[DFT (PBEsol)] Zr2Fe3Ni (P63/mmc), neutral Fe vacancy, 36-atom cell (remark: doubtful): maximum atomic displacement in the host lattice = 0.046 Å
[DFT (PBEsol)] Sn3SbBi3 (P-1), neutral interstitial Bi, 28-atom cell: maximum atomic displacement in the host lattice = 2.237 Å
[DFT (r2SCAN)] NaTi5Se8 (C2/m), neutral Na interstitial, 28-atom cell: maximum atomic displacement in the host lattice = 1.414 Å
[DFT (r2SCAN)] Pb2CdSeTe2 (C2/m), neutral Cd vacancy (next to 6 Te), 36-atom cell (remark: doubtful: the cells may differ in a second way, such as a distortion that only some of them made, so their differences needn't come from the stated change): maximum atomic displacement in the host lattice = 0.488 Å
[DFT (r2SCAN)] Cd2Zn2Se3Te (Pm), neutral Li interstitial defect, 32-atom cell: maximum atomic displacement in the host lattice = 0.144 Å
[DFT (r2SCAN)] Ti4GeC2P (P-6m2), neutral interstitial Ge, 32-atom cell: maximum atomic displacement in the host lattice = 1.741 Å
[DFT (r2SCAN)] Ca3AsP2 (P-62m), neutral interstitial As, 36-atom cell: maximum atomic displacement in the host lattice = 2.139 Å
[DFT (r2SCAN)] AlB2-type hafnium diboride, neutral O interstitial defect, 24-atom cell: maximum atomic displacement in the host lattice = 0.180 Å
[DFT (r2SCAN)] BaSrPd2Ga2 (P-3m1), neutral interstitial Ba, 24-atom cell: maximum atomic displacement in the host lattice = 3.136 Å
[DFT (r2SCAN)] Ti2Pd2InSb (Fdd2), neutral interstitial Ti, 24-atom cell: maximum atomic displacement in the host lattice = 0.131 Å
[DFT (r2SCAN)] AgS2 (P2/c), neutral O interstitial defect, 24-atom cell: maximum atomic displacement in the host lattice = 0.178 Å
[DFT (r2SCAN)] Cs2ZnF5 (P4/mmm), neutral H interstitial defect, 32-atom cell: maximum atomic displacement in the host lattice = 1.343 Å
[DFT (r2SCAN)] CrAl (P4/nmm), neutral H interstitial defect, 32-atom cell: maximum atomic displacement in the host lattice = 0.077 Å
[DFT (r2SCAN)] HfSnS2Te2 (Cm), neutral Sn-site vacancy (next to 4 S and 2 Te), 36-atom cell (remark: doubtful: a reported test of magnetic order or of stability may not show what is said of it): maximum atomic displacement in the host lattice = 1.323 Å
[DFT (r2SCAN)] SrCa3Zn8 (P3m1), neutral H interstitial defect, 36-atom cell: maximum atomic displacement in the host lattice = 0.184 Å
[DFT (r2SCAN)] Ir2B3 (P6_3/mmc), neutral He interstitial defect, 70-atom cell (remark: doubtful: the cell, or its vacuum, may be too small for this result): maximum atomic displacement in the host lattice = 0.671 Å